Task: estimate the HSE06 on r2SCAN geometries result for an In atom (with a share of the trapped electrons; neighbours O at 2.07, 2.15 and 2.42 Å; nearest metal Zn at 2.80 Å; 2.72 Å from the defect) at interstitial H (charge -1; as a hydroxyl; nearest metals Zn at 2.5 Å, Zn at 2.6 Å, In at 2.7 Å, In at 2.8 Å and Zn at 2.9 Å) in amorphous indium gallium zinc oxide with an atomic ratio of In:Ga:Zn = 1:1:4 (remark: such values missed their lab check, which had only other elements; a learned potential made the glass; it may ionize in a larger cell; metals trap two of the electrons, and in HSE06 such forms are almost never as stable as charge +1).
Answer: C_Q (e²qQ/h) of ¹¹⁵In -461 MHz and asymmetry parameter η of the electric field gradient tensor 0.58

Task: estimate the HSE result for La4Rh3 [I-43d, No. 220] (r2SCAN structure).
Answer: resistivity–mean free path product, constant-λ approximation 25.4 ×10⁻¹⁶ Ω m²

Q: What does HSE06 (partly with r2SCAN force constants) + T-matrix and Boltzmann transport give for a Zr_Ga center in GaP (charge +1, no free-carrier scattering, 1e20 defects/cm³) (remark: the same calculation in r2SCAN missed its lab check on dopants that give free carriers; from a small supercell, whose images affect the defect strongly)?
A: The phonon thermal conductivity at 300 K with the defect's mass mismatch but unchanged force constants is 94.7 W/m-K.

Q: What does optB88-vdW//rev-vdW-DF2 give for CH(ads) → C(ads) + H(ads) on Ni(111) (remark: the same calculation in rev-vdW-DF2 missed its lab check)?
A: The transition-state energy relative to the adsorbed reactant is 1.36 eV.

Task: estimate the r2SCAN with semicore states result for an O atom (bonded to 1 In and 2 Zn at 1.89 to 2.09 Å) in amorphous In-Ga-Zn oxide (In:Ga:Zn = 5:1:6) (defect-free, quenched sample 3) (remark: such values missed their lab check; a learned potential made the glass).
Answer: NQCC C_Q for ¹⁷O 4.79 MHz

Q: What does PBE0-D3(BJ) on r2SCAN+rVV10 geometries give for the reaction Si-N + HF → Si-F + H-N of one molecule with one Si-N bond in hydrogenated amorphous silicon carbonitride (SiCN:H) with 21% H (modelled as Si46N32C26H28) (at one 1.79 Å bond picked as typical, with the attacked Si bonded to 3 N and 1 C, and the leaving N to 3 Si at angles of 116° and 120° to the bond) (remark: the same calculation in r2SCAN+rVV10 missed its lab check on reaction energies; the glass is a bond-switching model; this glass's gap and easiest reactions may be those of defects; the attacked bond doesn't fully break)?
A: The product-state energy with the free molecule plus empty glass as the zero of energy (negative = more stable) is -0.19 eV.

Q: What does r2SCAN-D4//ωB97X-D3(BJ) give for electron-impact ion-pair formation from gas-phase ZrF2Cl giving ZrFCl⁺ and F⁻ (remark: not checked against measurements)?
A: The thermochemical threshold at 0 K is 10.80 eV.

Q: What does rev-vdW-DF2 give for CH2C(O)CHC(O)O* → CH2C(CH)O* + CO2* on Cu(111)?
A: The carbon–carbon distance in the transition structure (bond being broken) is 2.22 Å, the magnitude of the TS imaginary frequency with the slab atoms held fixed is 276 cm^-1, the Bader charge on the adsorbate in the transition state (net) is -1.25 e and the E_ZPE(TS) − E_ZPE(IS) is -0.08 eV.